First-principles data

At the r2SCAN+rVV10 level, a free-standing (011) film of 8 cation layers cut from polar orthorhombic (Pca21) ZrO2 (polar axis c, 1×2 cell, with 1 × (OH⁻ added on the positive face and H⁺ added on the negative face) per 76 Å² cell) (remark: not checked against measurements) shows an average bond length in cation layer 1 from the positive polar surface of 2.108 Å, an average bond length in cation layer 2 from the positive polar surface of 2.150 Å, an average bond length in cation layer 3 from the positive polar surface of 2.126 Å, an average bond length in cation layer 4 from the positive polar surface of 2.138 Å, an average bond length in cation layer 5 from the positive polar surface of 2.129 Å and an average bond length in cation layer 6 from the positive polar surface of 2.137 Å. According to r2SCAN+rVV10, a free-standing (100) slab of nonpolar orthorhombic (Pbcn) Hf₀.₅Zr₀.₅O₂ with 5 cation layers (indices defined for lattice constants 4.9, 5.7, 5.2 Å, hafnium and zirconium occupying alternate planes, nothing adsorbed) (remark: not checked against measurements) has a mean nearest-neighbor cation–anion distance in cation layer 1 from the surface (two-face average) of 2.018 Å, a mean nearest-neighbor cation–anion distance in cation layer 2 from the surface (two-face average) of 2.090 Å and a mean nearest-neighbor cation–anion distance in cation layer 3 from the surface (two-face average) of 2.089 Å. According to r2SCAN+rVV10, a free-standing (11-20) film of 4 cation layers cut from α (corundum, R-3c) Ga2O3 (indexed on a 5.0 × 5.0 × 13.4 Å cell, bare) (remark: not checked against measurements; it may have no barrier to the lower form; only metastable) has an average bond distance in metal layer 1 counting from the face with the higher vacuum energy of 1.938 Å, an average bond distance in metal layer 2 counting from the face with the higher vacuum energy of 1.983 Å, an average bond distance in metal layer 3 counting from the face with the higher vacuum energy of 1.966 Å and an average bond distance in metal layer 4 counting from the face with the higher vacuum energy of 1.931 Å. At the r2SCAN+rVV10 level, a free-standing (001) film of 4 cation layers cut from tetragonal (P42/nmc) HfO2 (indexed on a 3.6 × 3.6 × 5.2 Å cell, bare) (remark: not checked against measurements; it may have no barrier to the lower form; only metastable) shows a mean nearest-neighbor cation–anion distance in cation layer 1 from the surface (two-face average) of 2.038 Å and a mean nearest-neighbor cation–anion distance in cation layer 2 from the surface (two-face average) of 2.092 Å. At the r2SCAN+rVV10 level, the 10-cation-layer free-standing (0001) slab of hexagonal wurtzite GaN (P63mc) ((2×2) cell, OH⁻(ads) on the (+) face, H⁺(ads) on the (−) face, 3 of each per 35 Å²) (remark: not checked against measurements) shows an average bond length in cation layer 1 from the positive polar surface of 1.941 Å, an average bond length in cation layer 2 from the positive polar surface of 1.950 Å, an average bond length in cation layer 3 from the positive polar surface of 1.948 Å, an average bond length in cation layer 4 from the positive polar surface of 1.948 Å, an average bond length in cation layer 5 from the positive polar surface of 1.948 Å and an average bond length in cation layer 6 from the positive polar surface of 1.948 Å. According to r2SCAN+rVV10, a freestanding MgO thin film with (100) surfaces and 12 cation layers derived from the Fm-3m rocksalt structure (bare surfaces) (remark: not checked against measurements) has a mean nearest-neighbor cation–anion distance in cation layer 1 from the surface (two-face average) of 2.091 Å, a mean nearest-neighbor cation–anion distance in cation layer 2 from the surface (two-face average) of 2.097 Å, a mean nearest-neighbor cation–anion distance in cation layer 3 from the surface (two-face average) of 2.093 Å, a mean nearest-neighbor cation–anion distance in cation layer 4 from the surface (two-face average) of 2.093 Å, a mean nearest-neighbor cation–anion distance in cation layer 5 from the surface (two-face average) of 2.093 Å and a mean nearest-neighbor cation–anion distance in cation layer 6 from the surface (two-face average) of 2.093 Å. According to r2SCAN+rVV10, a self-standing CeO₂(110) film of 8 cationic layers derived from the bulk Fm-3m fluorite structure (4 H₂O adsorbed on each surface per 42 Å² cell) (remark: not checked against measurements) has a mean nearest-neighbor cation–anion distance in cation layer 1 from the surface (two-face average) of 2.342 Å, a mean nearest-neighbor cation–anion distance in cation layer 2 from the surface (two-face average) of 2.339 Å, a mean nearest-neighbor cation–anion distance in cation layer 3 from the surface (two-face average) of 2.353 Å and a mean nearest-neighbor cation–anion distance in cation layer 4 from the surface (two-face average) of 2.348 Å. At the r2SCAN+rVV10 level, the 6-cation-layer brookite TiO₂(100) slab in vacuum (Miller indices refer to a 9.2 × 5.4 × 5.1 Å cell, 1 O per 28 Å² cell on each surface replaced by 2 Cl each) (remark: not checked against measurements) shows a mean nearest-neighbor cation–anion distance in cation layer 1 from the surface (two-face average) of 1.996 Å, a mean nearest-neighbor cation–anion distance in cation layer 2 from the surface (two-face average) of 1.943 Å and a mean nearest-neighbor cation–anion distance in cation layer 3 from the surface (two-face average) of 1.943 Å. At the r2SCAN+rVV10 level, the 10-cation-layer free-standing (11-20) slab of hexagonal wurtzite ZnO (P63mc) (bare surfaces) (remark: not checked against measurements) shows a mean nearest-neighbor cation–anion distance in cation layer 1 from the surface (two-face average) of 1.890 Å, a mean nearest-neighbor cation–anion distance in cation layer 2 from the surface (two-face average) of 1.966 Å, a mean nearest-neighbor cation–anion distance in cation layer 3 from the surface (two-face average) of 1.972 Å, a mean nearest-neighbor cation–anion distance in cation layer 4 from the surface (two-face average) of 1.970 Å and a mean nearest-neighbor cation–anion distance in cation layer 5 from the surface (two-face average) of 1.969 Å. At the r2SCAN+rVV10 level, a free-standing (001) film of 6 cation layers cut from θ (C2/m) Al2O3 (indexed on a 11.8 × 2.9 × 5.6 Å cell, 2×1 cell, with 3 H2O taken up on each face per 34 Å² cell) (remark: not checked against measurements; some molecules are loosely bound and turn easily; sensitive to the arrangement of H) shows an average bond distance in metal layer 1 counting from the face with the higher vacuum energy of 1.843 Å, an average bond distance in metal layer 2 counting from the face with the higher vacuum energy of 1.851 Å, an average bond distance in metal layer 3 counting from the face with the higher vacuum energy of 1.850 Å, an average bond distance in metal layer 4 counting from the face with the higher vacuum energy of 1.850 Å, an average bond distance in metal layer 5 counting from the face with the higher vacuum energy of 1.850 Å and an average bond distance in metal layer 6 counting from the face with the higher vacuum energy of 1.843 Å. According to r2SCAN+rVV10, a substrate-free GeO₂ film (tetragonal rutile, P42/mnm) with (101) orientation and 7 layers of cations (bare surfaces) (remark: not checked against measurements) has a mean nearest-neighbor cation–anion distance in cation layer 1 from the surface (two-face average) of 1.808 Å, a mean nearest-neighbor cation–anion distance in cation layer 2 from the surface (two-face average) of 1.884 Å, a mean nearest-neighbor cation–anion distance in cation layer 3 from the surface (two-face average) of 1.888 Å and a mean nearest-neighbor cation–anion distance in cation layer 4 from the surface (two-face average) of 1.887 Å. According to r2SCAN+rVV10, a substrate-free SnO₂ film (tetragonal rutile, P42/mnm) with (100) orientation and 3 layers of cations (bare surfaces) (remark: not checked against measurements) has a mean nearest-neighbor cation–anion distance in cation layer 1 from the surface (two-face average) of 2.047 Å and a mean nearest-neighbor cation–anion distance in cation layer 2 from the surface (two-face average) of 2.061 Å.